First-principles data

crystal	space group	system	experiment	functional	remark	result
Pd3Au3Sn2	No. 166	-	-	DFT (PBE)	-	ρ 13.15 g cm⁻³; average distance from each atom to its closest neighbor 2.778 angstrom; a-axis lattice constant 4.596 angstrom; unit-cell parameter c 23.76 angstrom; average first-shell bond length around the Au site 3.046 angstrom
zinc-blende BP	-	-	electron mass 0.67 m_e (zincblende, 300 K)	PBE+D3	-	average electron effective mass 0.31 m₀
BaTl2	No. 191	-	-	PET-OMat-S (machine-learned potential)	-	atomic volume 36 Å³/atom
Zr3Mo2AlN6	P3m1	+3% uniaxial strain along [0001]	-	PET-OMAD-S (machine-learned potential)	-	atomic volume 11 Å³/atom
LaPd2As2	I4/mmm	-	-	DFT (PBE)	-	atomic volume 20 Å³/atom
InNbCS	R3m	-	-	PET-OMat-S (machine-learned potential)	-	shear modulus (VRH average) 44.98 GPa; Hill-averaged Young's modulus 107.3 GPa; elastic constant C11 177.4 GPa; elastic constant C12 42.82 GPa; elastic constant C13 15.16 GPa; elastic constant C33 76.35 GPa
ZrCo6Ge3Si3	No. 187	+2.4% biaxial (0001) strain at constant perpendicular cell length	-	SevenNet-0 (machine-learned potential)	-	E_strain 17.01 meV atom⁻¹; average in-plane stress (σxx + σyy)/2 (tensile > 0) 8.336 GPa
CoPt2Ni9	No. 123	-	-	PET-OMat-S (machine-learned potential)	without LO-TO splitting	ω_max(Γ) 268 1/cm
ordered Hf0.25Zr0.75Si	No. 6	-	-	WC	-	D(E) averaged from about 0.2 eV below to about 0.2 eV above EF 0.257 states/eV per atom
PtSSe	P3m1	+2% uniaxial strain along [1-100]	-	PBE+D3(BJ)	-	average strain perpendicular to the loading direction -0.761 %
NiSi2	No. 225	-	-	DFT-LDA	-	D(E) averaged from about 0.2 eV below to about 0.2 eV above EF 0.292 states/eV per atom; mean carrier speed at the Fermi energy 6.598 10⁵ m/s
MnCoTi2O6	No. 146	-	-	DFT (PBEsol)	-	ΔHf -2.3 eV per atom
Cu3Au-type PtNi3	-	-	-	DFT (PBE)	-	elastic constant C12 165.0 GPa; elastic constant C44 121.7 GPa; maximum atom-resolved spin moment 0.719 Bohr magnetons; VRH Poisson's ratio 0.306; polycrystalline P-wave velocity 5.075 km s⁻¹; transverse elastic wave velocity in the polycrystal 2.682 km s⁻¹
δ′-NbN	No. 194	-	a = 2.968, c = 5.535 Å (δ', anti-NiAs type, nominal formula, NbNx); NbN (hexagonal): density 8.4 g/cm³	DFT (PBE)	-	ρ 8.136 g cm⁻³; average distance from each atom to its closest neighbor 2.239 angstrom; a-axis lattice constant 2.933 angstrom; unit-cell parameter c 5.857 angstrom; smallest separation between any niobium atom and another atom 2.239 angstrom
FeSi-type RuGe	-	biaxial ε∥ = +1%, (111) plane	-	DFT (PBEsol)	-	atomic volume 14 Å³/atom
MgPbO2	P4mm	-	-	rev-vdW-DF2	-	ρ 6.190 g cm⁻³; average distance from each atom to its closest neighbor 2.144 angstrom; a-axis lattice constant 3.985 angstrom; unit-cell parameter c 13.36 angstrom; average Pb-site bond length (4 nearest neighbors) 2.330 angstrom